{"formula": "Al4BaSe7", "sg": "Pmn21", "case": "(100)-oriented surface", "xc": "DFT (r2SCAN)", "surface formation energy [J m-2]": 0.5}
{"formula": "Au3CaLi2", "sg": "P63/mmc", "case": "(10-11)-oriented surface", "xc": "DFT (r2SCAN)", "surface formation energy [J m-2]": 0.8}
{"formula": "SnZnAg2SeS3", "sg": "Cm", "case": "(001)-oriented surface", "xc": "DFT (r2SCAN)", "remark": "may be polar", "surface formation energy [J m-2]": 1.0}
{"formula": "ZnYPO", "sg": "R-3m", "case": "(10-14)-oriented surface", "xc": "DFT (r2SCAN)", "surface formation energy [J m-2]": 0.7}
{"formula": "Ga3Fe3Si2", "sg": "P-1", "case": "(100)-oriented surface", "xc": "DFT (r2SCAN)", "surface formation energy [J m-2]": 1.3}
{"formula": "AgAlSi3O8", "sg": "P-1", "case": "(010) surface", "xc": "DFT (r2SCAN)", "surface formation energy [J m-2]": 1.3}
{"formula": "anti-NiAs-type NbN", "case": "(10-10)-oriented surface", "xc": "DFT-PBEsol", "surface formation energy [J m-2]": 2.6}
{"formula": "In6Ba4O13", "sg": "Iba2", "case": "(211)-oriented surface", "xc": "DFT (r2SCAN)", "surface formation energy [J m-2]": 1.0}
{"formula": "Zr4PdSi", "sg": "P4/mcc", "case": "(101) surface", "xc": "DFT (r2SCAN)", "surface formation energy [J m-2]": 1.9}
{"formula": "Ti2CS", "sg": "P63/mmc", "case": "(10-12) surface", "xc": "r2SCAN+rVV10", "surface formation energy [J m-2]": 2.4}
{"formula": "HgTe", "sg": "F-43m", "case": "(100)-oriented surface", "xc": "r2SCAN+rVV10", "surface formation energy [J m-2]": 0.2}
{"formula": "HfMoTc", "sg": "Cmcm", "case": "(041) surface", "xc": "DFT (r2SCAN)", "surface formation energy [J m-2]": 2.9}